First-principles data

With r2SCAN, we obtain for Ca2Pd6Ga (C2/m, #12) a mean separation ⟨d⟩ between calcium and its 17 closest neighbors of 3.283 Å.
Calculations on SrCaPd6Ga (Cm, #8) with r2SCAN yield a mean separation ⟨d⟩ between calcium and its 17 closest neighbors of 3.322 Å and a mean separation ⟨d⟩ between strontium and its 17 closest neighbors of 3.325 Å.